Compound  System  Method  Remark  Bond length O-Hf [Å]  Bond length O-Ti (to the adsorbate) [Å]  Hydrogen-bond length from H to its acceptor (accepted from O) [Å]
hydroxylated monoclinic HfO2(-111) surface (2.3 terminal OH/nm², 2.3 bridging OH/nm²)  surface O atom (bonded to Hf, and to Ti of the adsorbate; accepting an H bond from O; level with the adsorbate-free surface's top heavy atom) beside the adsorbed product of the step O-H* + Ti(OiPr)4 → O-Ti(OiPr)3* + iPrOH, coverage 0.76 per nm²  r2SCAN+rVV10  the product may have lower forms  2.07  1.77  2.03